Computed values

## monoclinic HfO2(001) between Ti3AlC(001) electrodes, O atom (bonded to 1 Si at 1.63 Å, 1 Hf at 2.04 Å and 1 Ti at 2.07 Å; bonded to the added Si; 2.0 Å into the monoclinic HfO2(001) from the electrode's outer plane) at Si on Hf's site (2.9 Å into the monoclinic HfO2(001) from the electrode's outer plane) in a stack
LAK ΔSCF on r2SCAN geometries results
remark: atoms' shifts narrowly missed their lab check; one small model of the interface; the stack's own moments are left out; the shift's zero is unsure by a few tenths of an eV
core-level O 1s binding-energy shift (relative to the mean line 3 to 5.5 Å from the metal in the monoclinic HfO2(001) without the defect): 0.27 eV

## amorphous Ga-Zn-O with Ga:Zn = 1:1, O atom (neighbours Ga at 1.83 Å (which has 4 O), Ga at 1.93 Å (4 O), Ga at 1.97 Å (4 O); 2.11 Å from the defect) at an O vacancy (charge +2; the missing O was bonded to 2 Ga and 1 Zn; nearest metals Ga at 1.8 Å, Zn at 2.5 Å, Ga at 2.6 Å, Ga at 2.7 Å and Ga at 3.4 Å)
LAK ΔSCF on r2SCAN geometries results
remark: not checked against measurements; a learned potential made the glass; includes a lasting rearrangement of the glass; without the cell's charged background, about 0.2 eV higher per unit of positive charge
core-level O 1s binding-energy shift (relative to its element's mean in the defect-free film): 1.27 eV

## amorphous In-Ga-Zn oxide (In:Ga:Zn = 2:2:1), hydroxyl's O at interstitial H (charge +1)
LAK ΔSCF on r2SCAN geometries results
remark: a learned potential made the glass; without the cell's charged background, about 0.2 eV higher per unit of positive charge; some sites include a lasting rearrangement of the glass
core-level O 1s binding-energy shift (relative to its element's mean in the defect-free film, mean over the 4 sites where it's bonded to 3 In): 1.20 eV

## amorphous In-Zn oxide (In:Zn = 1:5), O atom (of a hydroxyl; neighbours Zn at 1.97 Å (which has 5 O), Zn at 2.05 Å (5 O), Zn at 2.09 Å (5 O); H at 0.969 Å; 0.97 Å from the defect) at interstitial H (charge +1; as a hydroxyl; nearest metals Zn at 2.4 Å, Zn at 2.5 Å, Zn at 2.5 Å, Zn at 2.6 Å and Zn at 2.6 Å)
LAK ΔSCF on r2SCAN geometries results
remark: a learned potential made the glass; includes a lasting rearrangement of the glass; without the cell's charged background, about 0.2 eV higher per unit of positive charge
core-level O 1s binding-energy shift (relative to its element's mean in the defect-free film): 1.42 eV

## α-cristobalite SiO2(101) surface with 4.9 single silanol groups per nm², O atom (in C3H9O4Si; bonded to 2 O) of the adsorbed product of the step O-SiHMe(OEt)* + O3 → O-SiH(OEt)(OOOMe)* (earlier: SiHMe(OEt)2 binds at O-H and loses OEt as EtOH), coverage 0.61 per nm²
r2SCAN ΔSCF on r2SCAN+rVV10 geometries results
remark: not checked against measurements; the product may have lower forms; less sure, as electrons probably drifted into a level that the hole pulls down
core-level O 1s binding-energy shift (relative to O bonded to 2 O in gaseous O3): -6.79 eV
final-state (screening) part of the O 1s shift (relative to O bonded to 2 O in gaseous O3): -2.23 eV

## amorphous Al2O3 on an amorphous SiO2 substrate, O atom (bonded to 1 Si at 1.70 Å and 2 Al at 1.78 to 1.86 Å; 4.0 Å from the defect's centre; 0.6 Å into the amorphous Al2O3 from the interface) at an O vacancy with added 2 H (charge +4; 2.4 Å into the amorphous Al2O3 from the interface) in a stack
r2SCAN ΔSCF on HSE06 geometries results
remark: atoms' shifts narrowly missed their lab check; one small model of the interface; includes a wider rearrangement of the stack; an unsure alignment; atoms move off their sites; the passivant doesn't stay bonded at the defect
core-level O 1s binding-energy shift (relative to the mean line inside the amorphous Al2O3 without the defect): 2.32 eV

## adsorbate-free Ir (111) facet, O atom (bonded to 3 Ir of the surface; one of 2 alike) of the adsorbed product of the step O2 → O* + O* (O2 dissociates at its O-O bond), coverage 0.98 per nm²
PBEsol ΔSCF on r2SCAN+rVV10 geometries results
remark: not checked against measurements; the product may have lower forms
core-level O 1s binding-energy shift (relative to O bonded to 2 H in gaseous H2O, after adding the adsorbate-free surface's work function): -3.80 eV

## SiO2/4H-SiC(11-20) interface, O atom (bonded to 2 Si at 1.64 to 1.65 Å with an angle of 139°; 2.1 Å from the defect's centre; 1.1 Å into the amorphous SiO2 from the interface) at a Si vacancy (charge -2; 0.7 Å into the 4H-SiC from the interface) in a stack
r2SCAN ΔSCF on HSE06 geometries results
remark: atoms' shifts narrowly missed their lab check; one small model of the interface; atoms move off their sites; not converged with the cell's size
core-level O 1s binding-energy shift (relative to the mean line inside the amorphous SiO2 without the defect): -1.43 eV